Simulation summary

Calculations on Al$_{0.62}$Nb$_{0.38}$O$_{1.88}$ glass with r²SCAN with HSE06's shift (remark: a learned potential made the glass) yield a calculated Tauc bandgap E$_g$ of 4.262 eV and a n(633 nm) of 1.927. Calculations on Si$_{0.53}$Mg$_{0.3}$Al$_{0.17}$O$_{1.615}$ glass with r²SCAN+rVV10 (remark: a learned potential made the glass; this method failed its lab check; its conductivities tend to be low) yield a harmonic (Allen-Feldman) thermal conductivity at 100 K of 0.494 W/m·K, a harmonic (Allen-Feldman) thermal conductivity at 150 K of 0.709 W/m·K, a harmonic (Allen-Feldman) thermal conductivity at 200 K of 0.859 W/m·K, a harmonic (Allen-Feldman) thermal conductivity at 250 K of 0.965 W/m·K, a harmonic (Allen-Feldman) thermal conductivity at 400 K of 1.14 W/m·K and a harmonic (Allen-Feldman) thermal conductivity at 500 K of 1.20 W/m·K.